Calculated properties

r2SCAN run on calcium and hafnium co-doped AlN, hexagonal BN-like polymorph with planarity enforced, 8.33% and 8.33% of cation sites respectively, in-plane lattice fixed to that of wurtzite (0001) at -2% biaxial strain, one Al₄₀Ca₄Hf₄N₄₈ special quasirandom structure (remark: not checked against measurements) finished: energy above the wurtzite film = 514.4 meV per formula unit